{"formula": "Y₂CdCu₃", "sg": "P4mm", "xc": "PBEsol", "average volume per atom [Å3/atom]": 18.5}
{"formula": "KBeP", "sg": "P6₃/mmc", "xc": "TPSS", "computed lowest direct bandgap [eV]": 1.361}
{"formula": "cubic CsVF₃", "xc": "HSE06", "computed band-gap energy [eV]": 4.89}
{"formula": "AuSnSb", "sg": "F4̄3m", "xc": "HISS+SOC", "average volume per atom [Å3/atom]": 25.7}
{"formula": "CuInSiO4", "sg": "Imma", "xc": "MACE-MPA-0 (machine-learned potential)", "heat of formation [eV/atom]": -1.79}
{"formula": "Cd₂HgS₂Te", "sg": "P3m1", "xc": "BEEF-vdW", "lowest zone-center optical phonon frequency (negative if imaginary) [cm^-1]": 20.79}
{"formula": "KN₃", "sg": "R3̄m", "xc": "MS-PBEl", "mh* (harmonic average over directions) [m0]": 2.679}
{"formula": "TiNbMoCu", "sg": "F4̄3m", "case": "+1% (001) biaxial strain, out-of-plane dimension fixed", "xc": "TM", "D(E) averaged from about 0.2 eV below to about 0.2 eV above EF [states/eV per atom]": 1.009, "average vF [10⁵ m/s]": 3.278}
{"formula": "Sn₃Si₆C", "sg": "Imm2", "case": "+3% (001) biaxial strain, out-of-plane dimension fixed", "xc": "PBEsol", "D(E) averaged from about 0.2 eV below to about 0.2 eV above EF [states/eV per atom]": 0.148, "E_strain [meV/atom]": 20.71, "mean in-plane stress (negative in compression) [GPa]": 4.784}
{"formula": "PtNiGeSi", "sg": "Pmm2", "case": "at p = 7.5 GPa", "xc": "HSEsol", "remark": "without LO-TO splitting", "ω_max(Γ) [cm^-1]": 432}
{"formula": "Gd₂In", "sg": "P6₃/mmc", "xc": "HSE06", "D(E) averaged from about 0.2 eV below to about 0.2 eV above EF [states/eV per atom]": 0.689, "spin polarisation near the Fermi level [%]": 50.64, "maximum atom-resolved spin moment [μ_B]": 7.591}
{"formula": "CaZnO₂", "sg": "Pnma", "xc": "PBEsol+D3(BJ)", "average volume per atom [Å3/atom]": 11.4}